In experiments on Sb2O5 (phase not stated), the band gap is 3.0 eV (anodic passive film on the metal). Within HSE06@PBE, Sb2O5 in P21/c is found to have a calculated band gap of 1.9 eV. Hf2SSe3 in P3m1 was studied in PBE+D3(BJ), where its bulk modulus equals 38 GPa. GePbC in P3m1 was studied in WC, where its density of states within about 0.2 eV of the Fermi level equals 0.323 states/eV per atom. Within PBE+rVV10L, AuCuSn2 in Pmma is found to have a density of states within about 0.2 eV of the Fermi level of 0.364 states/eV per atom.